Simulation summary

## Pt2Pd2Hg (Immm)
r²SCAN results
remark: without LO-TO splitting
highest zone-center phonon frequency: 178 cm-1

## ZrPt2S2Se4 (Cm)
rVV10 results
mean electron effective mass: 0.36 m_e

## AgIn2Ga3S4Se4 (P2)
OFR2 results
volume: 24.2 Å³/atom

## ZnTiTa (P4/nmm)
SG4 results
volume: 16.2 Å³/atom

## Ge3Si11 (R3m), uniaxially strained by +2.4% along [1-100]
Tersoff (force field) results
lowest optical phonon at the zone centre (negative if imaginary): 54.00 cm⁻¹

## TiAu2Zn (Fm-3m)
PBEsol+DMFT results
largest lasting moment of a d shell in the paramagnet: 0.229 μB
largest instantaneous moment of a d shell: 1.702 μB
mass enhancement of the quasiparticles: 1.208

## Ca4As2BrI (R-3m), [11-20], [1-100] shear strain component = +1.5%
HSE results
computed smallest direct gap: 2.390 eV

## AuGaO2 (P63/mmc)
optB88-vdW results
density of states within about 0.2 eV of the Fermi level: 0.107 states/eV per atom

## B2NP (R3m), +1.5% biaxial strain in the (10-10) plane
r²SCAN results
remark: without LO-TO splitting
highest zone-center phonon frequency: 952 cm-1

## MgY2Sc (P4/mmm)
PET-MAD-S 1.6 (machine-learned potential) results
lowest optical phonon at the zone centre (negative if imaginary): 87.44 cm⁻¹

## LiBa4CuC2O10 (I-42m), uniaxially strained by +0.75% along [100]
HSE results
lattice constant c: 15.22 Å
density: 5.234 g/cm³
mean distance to the nearest neighbour: 1.803 Å
shortest distance from O to its first shell of neighbours: 1.277 Å
longest distance from O to its first shell of neighbours: 1.843 Å
mean transverse strain: -0.174 %

## Hf2TiSiO8 (I-4m2), 3 GPa
r²SCAN results
lowest optical phonon at the zone centre (negative if imaginary): 108.3 cm⁻¹
mean lattice thermal conductivity at 300 K: 5.600 W/(m K)
lattice thermal conductivity across the c axis at 300 K: 5.540 W/(m K)
lattice thermal conductivity along the c axis at 300 K: 5.720 W/(m K)
mean lattice thermal conductivity at 300 K with a single isotope of each element: 5.614 W/(m K)